Computed values

[DFT-PBEsol] VNb2CN2 (P-6m2, no. 187), keeping the TaNb2CN2 lattice (remark: doubtful): Drude ħω_p (c-axis component) = 1.442 eV